## initially adsorbate-free Al(111) slab with F added at an areal density of 29.0 nm⁻², recoil ejection of Al from the surface, kick along the outward normal to the Al atom, which has 6 Al-F and 3 Al-Al bonds to the surface and lies 0.98 Å below the highest atom, 0.83 nm² cell at 0 K
PBEsol on r2SCAN geometries results
remark: the same calculation in r2SCAN missed its lab check on differences between elements' cohesive energies
unrelaxed binding energy of Al (cost of removal as a neutral atom, all atoms fixed): 16.88 eV

## Zn-Zr co-doped wurtzite AlN with 8.33% Zn and 8.33% Zr on the cation sites, (0001) epitaxial film, biaxial strain of -2%, alloy modelled by one Al40Zn4Zr4N48 SQS, spatially uniform P reversal passing through hexagonal BN-like layers
DFT (r2SCAN) results
remark: the same calculation in r2SCAN+rVV10 missed its lab check; real films switch at far lower fields
intrinsic coercive field from the maximum slope of the switching path, forward: 40.9 MV/cm
intrinsic coercive field from max. dE/dP along the path, backward switching: 40.9 MV/cm

## N substituting for O near the a-HfO2/a-InGaZn4O7 interface, 3-coordinated site (all Hf) in amorphous HfO2, 0.7 Å away from interface 2
hybrid DFT (HSE06) results
remark: one site in one model; not converged with the cell's size; this method missed its lab check
effective correlation energy U (negative for negative-U behavior), charge state 0: -0.38 eV

## gas-phase dissociative electron attachment e⁻ + Te(OiPr)2 → Te(OiPr) + OiPr⁻
r2SCAN-D4//ωB97X-D3(BJ) results
remark: not checked against measurements
thermodynamic energy threshold E_thr at 0 K: 0.61 eV

## one N atom on free-standing graphene with a divacancy rebuilt as three pentagons and three heptagons, where it lands
r2SCAN+rVV10 results
highest harmonic normal-mode frequency of the guest with all host atoms fixed: 1287 cm^-1
harmonic frequency of the adsorbate's 2nd highest mode (frozen substrate): 864 cm^-1
wavenumber of the guest's 3rd highest vibration in the harmonic approximation (sheet immobilized): 413 cm^-1

## rutile germanium(IV) oxide (space group #136), Mn replacing Ge, charge -1, spin 2, about D2h symmetry, nucleus: O with 2 Ge at 1.85 to 1.87 Å and 1 Mn at 1.92 Å, 1.92 Å from the atom with the most spin, mean of 4 alike
DD-PBE0 on HSE06 geometries results
Fermi contact hyperfine coupling a_iso of ¹⁷O: -1.16 MHz
uniaxial hyperfine constant b of the oxygen-17 nucleus (A∥ = a + 2b): -1.16 MHz
eQV_zz/h at the ¹⁷O nucleus: 7.19 MHz
local spin population from Voronoi analysis: 0.018 electrons

## Q³ α-cristobalite SiO2(101) surface (4.9 SiOH nm⁻²), band of the O-H stretch of weakly hydrogen-bonded OH bonded to Mo and Si (one mode per cell) at the reacting site after the step O-MoOCl3* + H → O-MoOCl2* + HCl (earlier: MoOCl4 binds at O-H and loses Cl as HCl), in-plane cell area of 1.6 nm²
rev-vdW-DF2 results
remark: such values missed their lab check in r2SCAN+rVV10; the product may have lower forms
wave number (harmonic): 3454 cm^-1

## the aqueous cleavage of the Si-N bond of Si(NH2)F2-NHSiH3 (a cluster model of silicon nitride) by water (helped by NH3), 3 further explicit waters, etchant at 1 mol/L, associative path
PBE0-D3(BJ)/SMD//B3LYP-D4 results
remark: this method missed its lab check
free energy of adduct intermediate IM3 with respect to the isolated reactants at 25 °C: 2.3 kJ mol⁻¹
ΔG for forming the fourth intermediate, an adduct, from the isolated reactants at 25 °C: -2.6 kJ mol⁻¹
Gibbs energy change from the separated reactants to the fifth intermediate (adduct) at 25 °C: -25.2 kJ mol⁻¹
Gibbs energy of the sixth activated complex (Si-N cleavage) minus the summed Gibbs energies of the isolated reactants at 25 °C: -7.7 kJ mol⁻¹
relative free energy of the product complex (PC) at 25 °C, with the sum of the isolated reactants set to zero: -45.6 kJ mol⁻¹

## cluster of 5 Sn atoms on the clean β-Si3N4(0001) surface, lowest-energy structure found, unreacted with the surface
r2SCAN+rVV10 results
remark: this method missed its lab check; the surface is metastable, as it has a lower form
average adatom–adatom binding energy per atom of the cluster, isolated-adatom reference (positive = attractive): 0.42 eV
E_detach (one atom to an isolated adatom): 0.53 eV
Eb/n relative to isolated gas-phase atoms (positive = bound): 4.43 eV
fragmentation energy into adsorbed clusters of 3 and 2 atoms: 0.38 eV

## hydroxylated wurtzite ZnO(0001) with a bridging OH density of 5.6 × 10¹⁴ cm⁻², S atom (in SH; bonded to H, and to Zn of the surface) of the adsorbed product of the step OH* + H2S → SH* + H2O, areal coverage of 0.92 per square nanometer
r2SCAN ΔSCF on r2SCAN+rVV10 geometries results
remark: its lab check passed, but had no case like this; the slab has an unscreened polarization field; the slab's own field lowers the top's lines by roughly 0.2 eV against the substrate's; the product may have lower forms
S 2p3/2 core-level binding energy (CLBE, from the surface's pre-adsorption vacuum level, aligned to one measured peak): 164.90 eV

## beta-gallium sesquioxide, complex of interstitial H and Zn replacing Ga, charge +1, spin 1/2, on the Ga site with 4 O at a mean 1.84 Å, about C1 symmetry, nucleus: O with 3 Ga at 1.86 to 2.01 Å, 2.43 Å from the atom with the most spin
r2SCAN on HSE06 geometries results
eQV_zz/h at the ¹⁷O nucleus: 1.49 MHz
local spin population from Voronoi analysis: 0.227 electrons

## wurtzite indium mononitride (space group #186), K replacing In
DD-RSH-CAM results
remark: this charge state isn't settled
shortest K–N separation, defect charge +4: 2.49 Å
off-center displacement of K (charge state +4): 0.90 Å
shortest K–N separation, defect charge +3: 2.48 Å
off-center displacement of K (charge state +3): 0.79 Å
shortest K–N separation, defect charge +1: 2.48 Å
off-center displacement of K (charge state +1): 0.14 Å

## overall reaction WCl5(g) + (5/6) (CH3)3CNH2(g) → W(s) + (5/6) CH3CCH(g) + (5/6) HCN(g) + 5 HCl(g)
ωB97M-V with measured sublimation enthalpies results
remark: this method missed its lab check
enthalpy of reaction at 298 K: 3.74 eV

## bare (111)-oriented rhodium surface, adsorbed product of the step Et* → CH2=CH2* + H* (earlier: Et is adsorbed alone), areal coverage of 1.01 per square nanometer
r2SCAN on r2SCAN+rVV10 geometries results
remark: the product may have lower forms
surface work function in the presence of the adsorbate: 4.70 eV

## polar orthorhombic hafnium(IV) oxide (space group #29), complex of N replacing O and C replacing O, global-minimum configuration found for each charge state
DD-r2SCAN results
remark: not checked against measurements
(+/0) thermodynamic transition level above the valence band edge: 3.85 eV
pressure coefficient of the (+1/0) transition level relative to the valence band maximum: -11 meV/GPa
pressure coefficient of EC − ε(+1/0): 23 meV/GPa

## free monolayer of h-BN, one impact of a neutral 35 eV Ar atom, incident along the normal, on a line that passes 0.71 Å from B at the top and 0.73 Å from N at the top, slab at 0 K
r2SCAN molecular dynamics results
remark: one trajectory, not a mean
maximum depth d_max of Ar below the topmost host atom (negative above it): -0.47 Å
distance of closest approach between the projectile and any B atom: 1.39 Å
distance of closest approach between the projectile and any N atom: 1.68 Å
maximum recoil energy of any B target atom: 5.66 eV
maximum recoil energy of any N target atom: 10.62 eV

## In-Ga-Zn oxide (amorphous, 10:1:1 metal atomic ratio), O atom (bonded to 4 In; 1.64 Å from the defect) at an O vacancy (charge +2; the missing O was bonded to 4 In; nearest metals In at 2.1 Å, In at 2.2 Å, In at 2.5 Å, In at 2.7 Å and In at 3.0 Å)
HSE06 on r2SCAN geometries results
remark: such values missed their lab check; a learned potential made the glass; includes a lasting rearrangement of the glass
¹⁷O NMR quadrupolar coupling parameter C_Q: 3.87 MHz

## bare monoclinic ZrO2(-111), band of the antisymmetric C-H stretch of CH3 bonded to N (the higher in wavenumber of 2 such; one mode per cell) at the reacting site after the step SiMe3(NMe2) → SiMe3* + NMe2*, 1.3 nm² cell
r2SCAN+rVV10 results
remark: such values missed their lab check in r2SCAN+rVV10; the product may have lower forms
wave number (harmonic): 3067 cm^-1
Morse estimate of the anharmonic vibrational wave number: 2935 cm^-1
harmonic freq. (deuterated, H → D): 2273 cm^-1

## α-AlF3(01-12), six-coordinated site, ligand transfer F* + TiCl4 → Cl* + TiFCl3, which hands Cl to a top Al atom (originally bonded to 6 F; already with 2 Cl in place of as many F), surface area of 1.92 nm² per cell
r2SCAN+rVV10 results
remark: the ligand ends on another atom
Cl-Al separation in the product between the intended bonding partners: 4.79 Å

## RhCl on the Si-terminated RhSi(011) surface (MnP type, axes b < a < c) with a precoverage of 15.2 Si per nm², in-plane cell area 1.58 nm²
rev-vdW-DF2 results
remark: the surface itself rearranges
shortest adsorbate-to-substrate Rh–Si bond distance: 2.33 Å
shortest adsorbate-to-substrate Cl–Si bond distance: 2.17 Å
intra-adsorbate Rh–Cl bond length: 2.80 Å

## HfZrO4 (space group P-1), W on Zr's site, an ordered alloy
DFT (r2SCAN) results
remark: this charge state isn't settled
net atomic charge of W from Bader analysis, defect charge state -3: 1.38 e
net atomic charge of W from Bader analysis, defect charge state -4: 1.15 e

## amorphous oxide of In and Zn in the atomic ratio 1:2, hydroxyl's O at interstitial H (charge +1)
r2SCAN ΔSCF results
remark: a learned potential made the glass; without the cell's charged background, about 0.2 eV higher per unit of positive charge; some sites aren't minima in HSE06; some sites include a lasting rearrangement of the glass
average O 1s chemical shift for oxygen bonded to 3 Zn (6 sites, relative to the mean oxygen binding energy in the defect-free film): 1.56 eV

## elementary step RuCl2(CO)3* → RuCl2(CO)2* + CO* on Ru(0001) at an Si precoverage of 11.8 nm⁻², in-plane cell area 1.02 nm²
rev-vdW-DF2 results
remark: this method missed its lab check on clean surfaces' barriers; the layer has a lower arrangement that the search missed; the barrier may be too high, as the path starts above the reactants' lowest state; the surface itself rearranges; the layer rearranges into a lower form than its reference
ETS − E(gas-phase reactant): -2.42 eV
ΔEa,app (covered − clean), with gas-phase reference states: 2.22 eV

## exchange reaction WH(CH3)5(g) + SiH4(g) → WH2(CH3)4(g) + SiH3CH3(g)
PW6B95-D3(BJ)//ωB97X-D3(BJ) results
remark: not checked against measurements
ΔH of reaction at 298 K: -47.4 kJ mol⁻¹